Computed values

| Compound | System | Method | Mean length of its Mo-Mo bonds to the surface (before the kick) [Å] | Initial length of the Mo–H bond to the surface [Å] | pre-kick Bader charge of the kicked Mo [e] | avg. Bader charge (bonded H neighbors, pre-kick) [e] | avg. Bader charge (bonded Mo neighbors, pre-kick) [e] |
|---|---|---|---|---|---|---|---|
| (110) surface of molybdenum, initially bare, with 3.6 hydrogen atoms added per square nanometer | recoil ejection of Mo from the surface, kick along the outward normal to the Mo atom, which has 10 Mo-Mo and 1 Mo-H bonds to the surface and lies 1.07 Å below the highest atom, 0.84 nm² cell at 0 K | r²SCAN | 2.86 | 2.02 | 0.08 | -0.45 | 0.05 |